Simulation summary

DFT-PBEsol predicts that MgSnPb2TeS3 (P-1) (remark: doubtful: the cell and its end members may not have kept one structure) has an energy of mixing from Pb2SnMgTe4 and Pb2SnMgS4 in the C2/m structure of 47.37 meV/atom. DFT-HSE06 predicts that the neutral copper vacancy in Cu3K3As2 (R-3m) (32-atom supercell, elemental reference states) (remark: doubtful: it includes the strain energy of another functional's geometry) has a formation energy of 1.4 eV. DFT-r2SCAN predicts that an Al5RhRu4(101) slab (P4/mmm) (film thickness 8.7 Å) has a mean distance to the nearest neighbour of 2.510 Å, a distance between the film's outermost nuclei of 7.952 Å and a shortest distance between two atoms of 2.456 Å. DFT-r2SCAN predicts that the neutral gallium vacancy (site 1 of 3) in Ga4Zn3Sr2Si (P-4m2) (30-atom host supercell) has a mean outward shift of the defect site's first shell of neighbours of -0.047 Å and a largest shift of a host atom of 0.160 Å. DFT (LDA) gives an Al2Cu4Zr3(001) slab (C2/m) (film thickness 14.1 Å) a work function of 3.8 eV. DFT-HSE06 gives O substituting for N (next to 4 Sc and 2 Y) in YSc6InN8 (C2/m) (1 in 16) a theoretical widest gap near the Fermi level of 1.546 eV and a theoretical gap between filled and empty levels of 0.000 eV. DFT-PBEsol gives CuAuCaGe2 (I-4m2) (remark: without LO-TO splitting) a highest zone-center phonon of 250 cm-1. PBEsol+D3 predicts that a sheet of B7N4P3 (Cm) (2 layers) (remark: doubtful) has an electron affinity of 3.4 eV.